DFT results

compound	symmetry	system	method	remark	result	observed
FeOCl-type TiNBr	-	-	vdW-DF-C09	-	lowest zone-center optical phonon frequency (negative if imaginary) 74.03 cm⁻¹	-
hexagonal GeSiC2	P-6m2, #187	-	rev-vdW-DF2	-	a-axis length 3.170 Å; cell length c 6.924 Å; density ρ 3.438 g/cm3; average nearest-neighbor distance ⟨dNN⟩ 1.830 Å	-
As2S3	C2/m	-	PBE+D3(BJ)	without LO-TO splitting	highest Γ-point phonon frequency 338 cm⁻¹	-
2H-AlAuO2	P63/mmc, #194	-	PBEsol	-	relative energy vs. the R-3m polymorph 0.06 meV atom⁻¹	-
monoclinic Mo2WN3	C2/m, #12	under +4.5% shear between [001] and [010]	MACE-MPA-0 (machine-learned potential)	-	E_strained − E_unstrained 12.66 meV atom⁻¹; shearing stress 9.003 GPa	-
rhombohedral Zn4HgS5	R3m, #160	-	PBEsol	without LO-TO splitting	highest Γ-point phonon frequency 339 cm⁻¹	-
trigonal SnMgN2	P3m1, #156	at p = 5 GPa	PET-OMAD-S (machine-learned potential)	without LO-TO splitting	highest Γ-point phonon frequency 675 cm⁻¹	-
NaCl-type MgTe	-	-	r2SCAN	-	total (electronic + ionic) dielectric constant 23.2	MgTe (β, wurtzite, P63mc): static permittivity = 6.1
hexagonal AlB5N6	P-62m, #189	-1.5% axial strain in the [1-100] direction	PET-OMat-S+D3(BJ) (machine-learned potential)	-	E_strained − E_unstrained 4.447 meV atom⁻¹; σ (uniaxial, tension positive) -10.06 GPa	-
tetragonal Ni2HfSi2	I4/mmm, #139	(001) biaxial strain, ε = +1.6%	PBE	-	electronic DOS in a window of about ±0.2 eV centered on the Fermi energy 0.495 states/eV per atom; E_strained − E_unstrained 4.379 meV atom⁻¹; mean in-plane stress (negative in compression) 3.326 GPa	-
cubic CuPbK2I6	Fm-3m, #225	-	SevenNet-0 (machine-learned potential)	-	volume 42.8 Å³/atom	-
rhombohedral TlScSe2	R-3m, #166	-3.6% axial strain in the [0001] direction	r2SCAN	-	calculated electronic band gap 0.71 eV	-